Computed values

C18H26N2O10P2 (space group P-1, triclinic) by r2SCAN+rVV10 -> effective hole mass along a direction 2 degrees from the crystallographic b axis 3.1 m₀, hole mass mh at 19 degrees from [10−1] 38 m₀
Nb6AlSb (space group Pm-3, cubic) by r2SCAN meta-GGA -> CIE L* 80, CIELAB red-green coordinate a* 2, b* value 0.00, CIELAB chroma C* 2
SrNi2Cu (space group R-3m, rhombohedral) by r2SCAN meta-GGA -> unscreened Drude plasma energy 4.75 eV, minimum principal-axis bare plasma energy ħω_p,min 2.66 eV, lowest plasmon excitation energy 6.73 eV, −Re(ε)/Im(ε) at a wavelength of 633 nm 0.23, opaque-surface solar absorptance α_sol 44 %, light transmittance τv of a 10 nm layer 35 %
Ni2FePdO6 (space group R3) by r2SCAN+U -> bulk modulus B0 197 GPa
VO(SO4)·6H2O (space group P-1) by r2SCAN+U+rVV10 -> bulk-to-shear modulus ratio 2.20, longitudinal acoustic velocity 4.71 km s⁻¹, shear sound velocity 2.51 km s⁻¹, vm 2.80 km s⁻¹, T_Debye 406 K, minimum lattice thermal conductivity 1.3 W m⁻¹ K⁻¹
MgZrAu (space group P63/mmc, hexagonal) by r2SCAN meta-GGA -> Zr 4d contribution to N(EF) in states per eV per Zr atom 1.26, Au 5d contribution to N(EF) in states per eV per Au atom 0.11
LaRhGeF (space group P4/nmm, tetragonal) by r2SCAN meta-GGA -> C_abs/V of a small sphere in water (400–700 nm) 17 μm²/μm³, C_abs/V of a small sphere in water (700–1350 nm) 4.8 μm²/μm³
Ba2Zn2GeSi (space group P-6m2, hexagonal) by r2SCAN meta-GGA -> formation energy from the elements -0.53 eV per atom